{"formula": "Be2ZnCdSi4P8", "sg": "C2", "xc": "optB86b-vdW", "remark": "doubtful: it includes the strain energy of another functional's geometry", "ΔE_mix vs. Ama2 BeZnSi2P4 and Ama2 BeCdSi2P4 [meV/atom]": 0.030}